DFT results

Q: What does r2SCAN+rVV10 give for a surface Ru atom (bonded to 9 Ru, and to Cl of the adsorbate; level with the adsorbate-free surface's top heavy atom; one of 3 alike) beside reacted SiCl2 (split into ClSi (on Ru) and Cl (on Ru)) on clean (0001) surface of ruthenium (θ = 0.99 nm⁻²) (remark: other products may be lower)?
A: The shortest Ru-Ru bond distance is 2.58 Å, the largest bond length d(Ru–Ru) is 2.75 Å and the Ru(surface)-Cl(adsorbate) bond distance is 2.45 Å.